Computed values

Formula & Case & Method & Remark & Result \\
\hline
5L WS$_2$ (AbA BcB AbA BaB AbA) & stacking order: bottom → top, anions: uppercase & rev-vdW-DF2 with spin-orbit coupling & not checked against measurements & E$_{VBM}$(Γ) − E$_{vac}$ (top side) -5.337 eV; contribution of layer 1 from the bottom to the valence band maximum 9 %; contribution of layer 2 from the bottom to the valence band maximum 38 %; contribution of layer 3 from the bottom to the valence band maximum 34 %; contribution of layer 4 from the bottom to the valence band maximum 16 %; contribution of layer 5 from the bottom to the valence band maximum 3 % \\
monolayer GaSe-type GaTe on a polar monolayer of α-In2Se3 & 1×1 on 1×1 cells, the polar layer strained to fit, the polar layer's dipole away from GaSe-type GaTe, which lies on its sixfold side & rev-vdW-DF2 & not checked against measurements & VBM energy with the top-side vacuum level set to zero -5.311 eV; CBM vs. vacuum (top surface) -5.149 eV \\